formula	space group	case	method	remark	result
BaPb2V6O18	C2	+1.5% shear strain between [001] and [010]	AM05	-	computed band gap 2.67 eV
In2Al3GaAs4P2	Cm, No. 8	pressurized to 4 GPa	evGW@r2SCAN	-	computed band gap 1.53 eV
BaPt3Ga4	P4/mmm	-	PET-OMAD-S (machine-learned potential)	-	shear modulus (Hill average) 20.55 GPa; Young's modulus (Hill average) 57.49 GPa; elastic constant C11 140.7 GPa; elastic constant C12 64.41 GPa; elastic constant C13 81.18 GPa; elastic constant C33 115.3 GPa
CdSiF6	R-3	on the lattice of HgSiF6	r²SCAN	-	mean distance to the nearest neighbour 1.762 Å; mean distance from the Cd site to its 6 nearest neighbours 2.238 Å
Ti3Au	P4/mmm	+2% biaxial strain in the (001) plane, other dimensions held	BEEF-vdW	without LO-TO splitting	top optical phonon 265 cm-1
Cd3SSe2	I-4m2, No. 119	-	DFT-LDA	without LO-TO splitting	top optical phonon 266 cm-1
SrCaLa2Au	P4/mmm, No. 123	-	GGA-PBEsol	-	elastic constant C33 54.52 GPa; elastic constant C44 11.07 GPa; Poisson's ratio (Hill average) 0.335; longitudinal speed of sound in a polycrystal 3.150 km/s; transverse speed of sound in a polycrystal 1.570 km/s; elastic Debye temperature 153.7 K
NbW	Fd-3m	-3% uniaxial strain along [001], other dimensions held	GGA-PBEsol	-	density of states within about 0.2 eV of the Fermi level 0.586 states/eV per atom; mean Fermi velocity 7.983 10⁵ m/s; energy relative to the unstrained cell 20.48 meV/atom; uniaxial stress, positive in tension -13.85 GPa
WRh	P4/nmm, No. 129	with the lattice vectors of WAg	GGA-PBEsol	-	density of states within about 0.2 eV of the Fermi level 1.010 states/eV per atom
Ga6AlP3Sb4	R3m, No. 160	with the lattice vectors of Ga6AlP3As4	r²SCAN	-	mean distance to the nearest neighbour 2.379 Å; mean distance from the Sb site to its 4 nearest neighbours 2.482 Å
MoRu2	P-6m2, No. 187	-	vdW-DF3-opt2	-	density of states within about 0.2 eV of the Fermi level 0.948 states/eV per atom
Na2Te5	C2/m, No. 12	-	PET-OMat-S (machine-learned potential)	without LO-TO splitting	top optical phonon 151 cm-1